formula	symmetry	case	functional	remark	result
nickel disilicide	Fm$\bar{3}$m, no. 225	$\mathrm{Al_{Ni}}$, Δμ$_i$ ≤ 0 and vacancy E$_f$ ≥ 0 as the only bounds on the rich limits, no limits from other compounds	RPBE on r²SCAN geometries	not checked against measurements	solution energy of Al under Ni-rich conditions, relative to bulk Al 2.60 eV; solution energy of Al under Si-rich conditions, relative to bulk Al 1.66 eV
surface reaction (CH3)2NNH2_ads → CH3N(CH2)NH2_ads + H_ads on Ru(0001) with 5.9 × 10¹⁴ cm⁻² of preadsorbed Cl	-	surface cell area 1.02 nm²	r²SCAN+rVV10//rev-vdW-DF2	the same calculation in rev-vdW-DF2 missed its lab check on clean surfaces' barriers	reaction barrier measured from the adsorbed reactant 0.45 eV; change in transition-state energy from the clean surface, with both energies relative to the gas 0.35 eV
the aqueous equilibrium [Ce(H2O)8]³⁺ + C8H4O4²⁻ ⇌ [Ce(C8H4O4)(H2O)8]⁺	-	ligand, in any protonation state: phthalate	ωB97M-V/SMD//B3LYP-D4 with 12 explicit outer waters	this method missed its lab check; the method's mean absolute error on like measurements is 2.5 log units	lg K for complex formation at 25 °C 7.5; standard free energy of reaction (ΔG°_r, 25 °C) -43.0 kJ mol⁻¹
palladium monosilicide	Pnma, no. 62	one extra Cl atom, having replaced one Si by kick-out, that Si pushed off its site	PBEsol + defect scattering theory	not checked against measurements; less reliable, as a host atom has left its site	orientationally averaged specific residual resistivity (dilute limit) 50.6 μΩ cm per at.%